Computed values

1. K2AsOF5 [I4mm]: DFT-r2SCAN V_zz(K) -1.85 ×10²¹ V/m², asymmetry parameter of the electric field gradient at K 0.06, abs(C_Q) for K 2.70 MHz, highest ν_NQR(K) 1.35 MHz, V_zz(As) -15.0 ×10²¹ V/m², asymmetry parameter of the electric field gradient at As 0.00
2. RbSrInCl6 [P-31c, no. 163]: r2SCAN+rVV10 Rb 4p PDOS per atom integrated over occupied states 6.0, occupied Rb 4p band center relative to the valence band maximum -8.01 eV, In 5s PDOS per atom integrated over occupied states 0.8, occupied In 5s band center relative to the valence band maximum -5.52 eV, In 5p PDOS per atom integrated over occupied states 1.4, Cl 3p PDOS per atom integrated over occupied states 5.6
3. LaY2Pt9 [R-3m, no. 166]: DFT-r2SCAN Pt 5d PDOS per atom integrated over occupied states 8.9, occupied Pt 5d band centre relative to E_F -3.47 eV
4. Ba2PuTiO6 [Fm-3m]: DFT-HSE06 calculated VBM–CBM gap 3.43 eV
5. Ti2Nb [I4/mmm, no. 139]: DFT-r2SCAN ΔE_f 0.07 eV/atom
6. Ca2RuIr3Si4 [P-4m2], 99Ru Mössbauer spectrum: DFT-r2SCAN isomer shift at Ru nuclei with respect to a metallic Ru absorber -0.32 mm/s, Mössbauer quadrupole coupling of ruthenium 0.66 mm/s, V_zz(Ru) 8.58 ×10²¹ V/m², asymmetry parameter of the electric field gradient at Ru 0.00
7. MgSn4 [I4/mmm, no. 139]: DFT-r2SCAN spectral position of the reflectivity minimum 440 nm, reflectance at the dip 56 %
8. TiMnFe2 [P4/mmm]: DFT-r2SCAN magnetic moment on the titanium atom -1.00 μ_B, magnetic moment on the manganese atom 3.30 μ_B, magnetic moment on the iron atom 2.48 μ_B